Computed values

| compound | system | method | d_NN(Gd–Ge) at q = +1 [Å] | magnitude of the Gd displacement from its lattice site for defect charge +1 [Å] | d_NN(Gd–Ge) at q = 0 [Å] | magnitude of the Gd displacement from its lattice site for defect charge 0 [Å] | d_NN(Gd–Ge) at q = -1 [Å] | magnitude of the Gd displacement from its lattice site for defect charge -1 [Å] |
|---|---|---|---|---|---|---|---|---|
| zinc-blende GeSi | Gd on the Si site (GdSi) | hybrid DFT (HSE06) | 2.71 | 1.09 | 2.72 | 1.06 | 2.76 | 1.08 |